DFT-PBEsol gives orthorhombic ordered PdGe₀.₅Si₀.₅ [Pmc2₁, No. 26] a lattice parameter along the a axis of 3.515 Å, a b lattice parameter of 6.157 Å, a c-axis length of 5.622 Å, a theoretical density of 8.560 g/cm^3, a mean nearest-neighbour distance of 2.453 Å and a shortest interatomic contact of 2.420 Å.

DFT-PBEsol gives orthorhombic IrSbTe [Pca2₁, No. 29] a lattice parameter along the a axis of 6.402 Å, a b lattice parameter of 6.408 Å, a c-axis length of 6.399 Å, a theoretical density of 11.17 g/cm^3, a mean nearest-neighbour distance of 2.646 Å and a shortest interatomic contact of 2.637 Å. As measured, IrSbTe (pyrite type, P213) has a density of 11.2 g/cm³ (298 K, ordered, X-ray density).

DFT-PBE predicts that a Pb substitutional on In (site 3 of 3) in trigonal ordered In₀.₅Ga₀.₅P [P3m1, No. 156] (1 in every 9 substituted) has a lattice parameter along the a axis of 4.081 Å, a c-axis length of 20.00 Å, an average nearest-neighbor distance at the 4-coordinate dopant site of 2.668 Å and an atomic volume change ΔΩ/Ω_0 of 1.554 %.

DFT-PBEsol gives 18R-ZnS a lattice parameter along the a axis of 3.789 Å and a c-axis length of 55.77 Å. When it is measured, a = 3.82, c = 46.8 Å (15R, hexagonal axes).

DFT-PBE predicts that triclinic GaAl₂P₂As [P1, No. 1] has a lattice parameter along the a axis of 3.938 Å, a b lattice parameter of 6.472 Å and a c-axis length of 10.42 Å.

DFT-PBE predicts that trigonal Ge₁₁C [P3m1, No. 156] has a lattice parameter along the a axis of 3.940 Å and a c-axis length of 19.54 Å.

DFT-PBE gives P substituting for N (next to 5 Ti and 1 Zr) in ZrTi3N4 [Cmmm] (1 in 16) a lattice parameter along the a axis of 6.207 Å, a b lattice parameter of 8.816 Å, a c-axis length of 3.107 Å, an average nearest-neighbor distance at the 6-coordinate dopant site of 2.363 Å and an atomic volume change ΔΩ/Ω_0 of 3.584 %.

DFT (LDA) gives a Cu substitutional on Ag in tetragonal RuNi₂AgAl₄ [P4/mmm, No. 123] (1 in every 4 substituted) a lattice parameter along the a axis of 4.142 Å, a c-axis length of 5.884 Å, an average nearest-neighbor distance at the 8-coordinate dopant site of 2.505 Å and an atomic volume change ΔΩ/Ω_0 of -1.377 %.

DFT-PBEsol gives Zr substituting for Nb in NbNi2Al [Fm-3m] (1 in 8) a lattice parameter along the a axis of 5.941 Å, an average nearest-neighbor distance at the 8-coordinate dopant site of 2.641 Å and an atomic volume change ΔΩ/Ω_0 of 0.842 %.

DFT-PBEsol predicts that rhombohedral BeZn₃S₃Se [R3m, No. 160] has a lattice parameter along the a axis of 3.749 Å and a c-axis length of 36.91 Å.

DFT-PBEsol gives CoTiO3 [R-3] a lattice parameter along the a axis of 4.988 Å, a c-axis length of 13.81 Å, a theoretical density of 5.182 g/cm^3, a mean nearest-neighbour distance of 1.904 Å and a shortest interatomic contact of 1.875 Å. In the lab, it shows a = 5.044, c = 13.961 Å (ilmenite) and a density of 5 g/cm³.

DFT-PBEsol predicts that a C substitutional on N (site 7 of 8) in monoclinic ordered Ge₀.₅Si₂.₅N₄ [Pm, No. 6] (with 6.25% carbon) has a lattice parameter along the a axis of 7.710 Å, a b lattice parameter of 2.957 Å, a c-axis length of 7.697 Å, an average nearest-neighbor distance at the 3-coordinate dopant site of 1.821 Å and an atomic volume change ΔΩ/Ω_0 of 1.290 %.